First-principles data

At the r²SCAN ΔSCF level, a Ga atom (with a share of the trapped electrons; neighbours O at 1.86, 1.86 and 1.97 Å; nearest metal Ga at 2.57 Å; 1.44 Å from the defect) at an O vacancy (charge 0; the missing O was bonded to 2 Ga and 1 Zn; nearest metals Ga at 1.4 Å, Zn at 1.7 Å, Ga at 1.8 Å, Zn at 3.3 Å and Ga at 3.5 Å) in non-crystalline Ga-Zn oxide of metal composition Ga:Zn = 2:1 (remark: not checked against measurements; a learned potential made the glass) shows a gallium 2p core-level binding energy minus its mean value in the film without defects of -0.32 eV.

According to r²SCAN ΔSCF, a Ga atom (neighbours O at 1.80, 1.80, 1.87 and 1.88 Å; nearest metal Zn at 2.73 Å; 3.31 Å from the defect) at interstitial H (charge +1; as a hydroxyl; nearest metals Zn at 2.4 Å, Zn at 2.4 Å, Zn at 2.6 Å, Ga at 2.7 Å and Zn at 2.7 Å) in non-crystalline Ga-Zn oxide of metal composition Ga:Zn = 1:1 (remark: not checked against measurements; a learned potential made the glass; includes a lasting rearrangement of the glass; without the cell's charged background, about 0.2 eV higher per unit of positive charge) has a gallium 2p core-level binding energy minus its mean value in the film without defects of -0.39 eV.